When Nb3Au2 [I4/mmm] is calculated with SG4, the electronic DOS in a window of about ±0.4 eV centered on the Fermi energy is 0.650 states/eV per atom.
We ran HSE12s on a (001)-oriented LiScF$_{4}$ surface [I4$_{1}$/a] (10.0 Å thick film) and found that its electron affinity (EA) is 2.18 eV.
When a (110)-oriented CrAl surface [Imma] (8.6 Å thick film) is calculated with DFT (PBEsol) (remark: doubtful), the mean nearest-neighbour (NN) spacing is 2.398 Å, the z$_{max}$ − z$_{min}$ of the slab's atomic positions is 7.427 Å and the minimum interatomic distance is 2.184 Å.
When Cu$_{2}$STe [I$\bar{4}$2d] is calculated with DFT (PBEsol), the electronic DOS in a window of about ±0.4 eV centered on the Fermi energy is 0.675 states/eV per atom.
We ran PET-OMAD-S (machine-learned potential) on a neutral carbon interstitial (C$_{i}$) in Zr$_{5}$N$_{5}$O$_{2}$ [C2/m] (36-atom cell, chemical potentials of the pure elements) and found that its formation energy E$_{f}$ is 2.73 eV.
When Mg$_{2}$Ge$_{2}$PAs$_{3}$ [C2] is calculated with HSE06 hybrid DFT, the calculated band-gap energy is 1.86 eV.
We ran r2SCAN meta-GGA on Ba$_{3}$Pd$_{2}$Ge$_{4}$ [C2/m] and found that its minimum interatomic distance is 2.478 Å.
When barium on the strontium site (Ba$_{Sr}$) (9-fold site) in Sr$_{2}$Ir$_{2}$InSi [P4mm] (on 1 of 8 sublattice sites) is calculated with DFT (PBEsol), the ΔE$_{sub}$ is 0.20 eV.